First-principles data

Compound & System & Method & Weight of Fe-centered 3d orbitals in the fragmented anion's excess-electron orbital [%] & Weight of C-centered 2p orbitals in the fragmented anion's excess-electron orbital [%] & Weight of O-centered 2p orbitals in the fragmented anion's excess-electron orbital [%] & Root-mean-square radius of the orbital occupied by the excess electron in the dissociated anion [Å] \\
\hline
gaseous Fe(CO)4(PH3) & name: tetracarbonyl(phosphine)iron & ωB97M-V//ωB97X-D3(BJ) & 50 & 25 & 16 & 1.7 \\
gaseous Fe(CO)4(NCMe) & name: (acetonitrile)tetracarbonyliron & ωB97M-V//ωB97X-D3(BJ) & 51 & 26 & 16 & 1.6 \\
gaseous Fe(CO)4(OH2) & name: aquatetracarbonyliron & ωB97M-V//ωB97X-D3(BJ) & 52 & 25 & 16 & 1.6 \\